Calculated properties

* ZrNa₂RbCsO₄ in Ima2: r²SCAN+rVV10 magnetic moment 0.00 μ_B/atom
* ordered Ga₀.₅Al₀.₅N in F-43m: r²SCAN magnetic moment 0.00 μ_B/atom
* BaNbW2N6 in P63/mcm: r²SCAN (remark: the magnetic order is undecided) magnetic moment 0.28 μ_B/atom
* BaLa5AlSnO2 in P4/mmm: PBEsol magnetic moment 0.00 μ_B/atom
* Ti-Pd compound TiPd₂ in I4/mmm: r²SCAN magnetic moment 0.00 μ_B/atom
* Hf₂Ba₃K₂O₅ClF₅ in P4mm: r²SCAN+rVV10 magnetic moment 0.00 μ_B/atom
* Y-Ni-Ga compound Y₂NiGa in Amm2: PBEsol magnetic moment 0.00 μ_B/atom
* potassium nickel oxide KNi₄O₈ in R-3m: r²SCAN+U (remark: the magnetic order is undecided) magnetic moment 0.08 μ_B/atom